Computed values

| Formula | Case | Method | Remark | Reacting Mo–N bond distance at the saddle point [Å] | d$_{short}$(N-H) of the reacting pairs at the TS [Å] | Longer active N-H distance in the transition state [Å] | Reacting Mo–F bond distance at the saddle point [Å] | Reacting H–F bond distance at the saddle point [Å] |
|---|---|---|---|---|---|---|---|---|
| amorphous Si$_{3}$N$_{4}$, surface groups: 4.3 NH$_{2}$/nm² + 4.3 NH/nm² | reaction N-H* + MoOF4 → N-MoOF3* + HF at a full inhibitor layer of acetic acid (bound by AcOH + NH2* → C2H3O2* + NH3; 4.3 per nm²), less one molecule per cell,, simulation cell cross-section 1.16 nm² | r²SCAN+rVV10 | one patch of a glass that a learned potential made; the slab has a lower form | 2.01 | 1.32 | 3.00 | 2.29 | 1.13 |